Al_{Sb}^0 (site 2 of 2) in Al7As4Sb3 [Imm2, #44] (vs. pure elements, 28 atoms/cell) was studied in LAK (remark: doubtful: it includes the strain energy of another functional's geometry), where its defect formation enthalpy ΔHf equals 2.88 eV. Within r²SCAN, a neutral Cd vacancy (site 2 of 4) in Cd4Zn2S5Te [Cm] (24-atom cell, from the pure elements) is found to have a defect formation enthalpy ΔHf of 3.91 eV. Within r²SCAN, a neutral La vacancy (site 1 of 2) in La6CO5 [C2/m] (36-atom cell, from the pure elements) is found to have a defect formation enthalpy ΔHf of 2.43 eV. Vac_{La}^0 (6-fold site) in La8Ir3RhAu3 [R-3m, #166] (vs. pure elements, 30 atoms/cell) was studied in BLYP (remark: doubtful: it includes the strain energy of another functional's geometry), where its defect formation enthalpy ΔHf equals 3.03 eV. Within PET-OMat-S (machine-learned potential), Vac_{Si}^0 (9-fold site) in HfMoSi4 [P4/mmm, #123] (vs. pure elements, 24 atoms/cell) (remark: doubtful: a label or description may not fit the structure that was computed) is found to have a defect formation enthalpy ΔHf of 1.80 eV. C_{i}^0 in Ti2In [P6_3/mmc, #194] (vs. pure elements, 36 atoms/cell) was studied in r²SCAN (remark: doubtful: the cell, or its vacuum, may be too small for this result), where its defect formation enthalpy ΔHf equals -0.75 eV. Within TM, Vac_{N}^0 (site 2 of 3) in HfTi5C3N3 [P4mm, #99] (vs. pure elements, 48 atoms/cell) (remark: doubtful: it includes the strain energy of another functional's geometry) is found to have a defect formation enthalpy ΔHf of 2.86 eV. Vac_{N}^0 (next to 1 Hf and 5 Ti) in HfTi2N3 [P4/nmm, #129] (vs. pure elements, 48 atoms/cell) was studied in GGA-PBEsol, where its defect formation enthalpy ΔHf equals 2.98 eV. Within GGA-PBEsol, Ga_{In}^0 in CdInGaSe2Te2 [C2, #5] (vs. pure elements, 35 atoms/cell) is found to have a defect formation enthalpy ΔHf of -0.06 eV. Within r2SCAN+rVV10, Vac_{Ta}^0 (6-fold site) in Ta6CoC3S6 [C2/m, #12] (vs. pure elements, 32 atoms/cell) (remark: doubtful: it includes the strain energy of another functional's geometry) is found to have a defect formation enthalpy ΔHf of 4.91 eV. Within r²SCAN, Vac_{Zn}^0 (next to 4 Se) in CdZn3Se2Te2 [Pmm2, #25] (vs. pure elements, 32 atoms/cell) is found to have a defect formation enthalpy ΔHf of 3.16 eV. Within r²SCAN, a neutral Te-on-Se antisite in Ag2CdSiSeTe3 [Cm] (32-atom cell, from the pure elements) is found to have a defect formation enthalpy ΔHf of 0.44 eV. Vac_{Pd}^0 (site 3 of 5) in ZrPd14Bi [P4/mmm, #123] (vs. pure elements, 32 atoms/cell) was studied in HSE (remark: doubtful: it includes the strain energy of another functional's geometry), where its defect formation enthalpy ΔHf equals 1.64 eV. Within PET-OMat-S (machine-learned potential), H_{i}^0 in RuNi6Zn [P4/mmm, #123] (vs. pure elements, 32 atoms/cell) is found to have a defect formation enthalpy ΔHf of -0.06 eV. Within DFT-LDA, Ga_{Al}^0 in ScGa3Al2N6 [P-4m2, #115] (vs. pure elements, 48 atoms/cell) (remark: doubtful: it includes the strain energy of another functional's geometry) is found to have a defect formation enthalpy ΔHf of 1.85 eV. Vac_{O}^0 (site 2 of 2) in Sr3RuO6 [R-3, #148] (vs. pure elements, 40 atoms/cell) was studied in r²SCAN, where its defect formation enthalpy ΔHf equals 1.82 eV.